Calculated properties

LAK with a full core hole on r2SCAN geometries predicts that an O atom (neighbours Ga at 1.86 Å (which has 4 O), Ga at 2.09 Å (4 O), In at 2.17 Å (6 O), In at 2.33 Å (6 O); 2.36 Å from the defect) at an O vacancy (charge 0; the missing O was bonded to 1 In and 2 Ga; nearest metals In at 1.5 Å, Ga at 1.6 Å, Ga at 2.4 Å, Zn at 2.7 Å and In at 3.4 Å) in a-InGaZnO (In:Ga:Zn = 3:1:1) (broadening width 1 eV, energies corrected to reproduce the experimental peak in ZnO) (remark: not checked against measurements; a learned potential made the glass) has an O K-edge XAS peak cross-section (1st of 2 peaks) of 1.16 Mb and an O K-edge XAS peak cross-section (peak 2 of 2) of 1.03 Mb.

r2SCAN+rVV10 gives one Xe atom on free-standing graphene with a C6-ring vacancy (physisorbed) a distance from the midplane of the sheet of 2.49 angstrom, a lateral distance from the defect center of 0.05 angstrom, a partial charge on Xe (Bader) of 0.01 e, a distance d(Xe–C) from the guest Xe to the sheet's closest C of 3.81 angstrom, a maximum atomic displacement in the sheet of 0.02 angstrom and a total magnetization of 0.00 μ_B.

r²SCAN gives Bi on the B site in BN [F4̄3m] a number of unpaired electrons per defect of charge +2 of 0.0, a number of unpaired electrons per defect of charge +1 of 1, a number of unpaired electrons per defect of charge 0 of 0.0 and a Bi local moment for q = +1 (PAW sphere) of 0.10 μ_B.

PBEsol predicts that tetragonal (P42/nmc) Hf0.5Zr0.5O2 with Mg on 3.12% of the cation sites and Ta on 6.25% of the cation sites (stress-free, one quasi-random Zr15Hf14Ta2MgO64 cell) (remark: not checked against measurements; the tetragonal cell is distorted, and is tetragonal only on average) has a shortest edge length of the pseudo-cubic unit cell of 5.060 angstrom, an intermediate-length cell edge in the pseudocubic setting of 5.061 angstrom and a longest pseudocubic lattice constant of 5.177 angstrom.